- ordered In0.25Al0.75P [P-43m], Be_Al, chemically ordered alloy: HSE06 (remark: may be too deep; the host's gap may be too narrow; not checked against measurements) (0/1−) CTL above the VBM 0.26 eV, (0/1−) CTL below the CBM 2.15 eV